DFT results

Calculations on the reaction BH2Br* → BH2* + Br* on Mo(321) with optB88-vdW//rev-vdW-DF2 (remark: the same calculation in rev-vdW-DF2 missed its lab check; the top lies below the separated reactants or products) yield an E_a from the adsorbed reactant of -0.01 eV and a transition-state energy referenced to the vapor-phase reactant of -2.81 eV.
Calculations on aqueous-phase rupture of the Si–O linkage in Si(OH)3-OSi(OH)3, a cluster mimicking SiO2, by OH⁻ in the presence of N(CH3)4⁺ (associative reaction path, 1 M etchant as a preformed complex, 3 added explicit waters) with ωB97M-V/C-PCM//B3LYP-D4 (remark: this method missed its lab check) yield a free energy of the pre-reaction complex with respect to the isolated reactants at 25 °C of -46.9 kJ/mol, a Gibbs free energy of the first transition state (Si-O bond formation and 2 H transfers) relative to the separated reactants at 25 °C of 9.5 kJ/mol, a ΔG(separated reactants → intermediate adduct) at 25 °C of -25.0 kJ/mol, a ΔG of TS2 vs. separated reactants (Si–O cleavage, 25 °C) of 7.2 kJ/mol and a Gibbs free energy of the product complex relative to the separated reactants at 25 °C of -32.7 kJ/mol.
With HSE06-D3(BJ)//r2SCAN+rVV10, we obtain for the etch reaction ZnCl2(s) + CH4(g) → ZnCl(CH3)(g) + HCl(g) of bulk ZnCl2 in Pna21 (remark: only r2SCAN+rVV10 has a lab check's verdict) an energy of the overall reaction per atom removed of 2.98 eV.
Calculations on Al(CH3)Cl2* → Al(CH3)Cl* + Cl* on Al/Co-terminated CoAl(110) with r2SCAN+rVV10//rev-vdW-DF2 (remark: this method puts whole depositions too far uphill; the slab's lower magnetic state isn't used) yield a reaction energy for separately adsorbed reactants and products of -0.65 eV.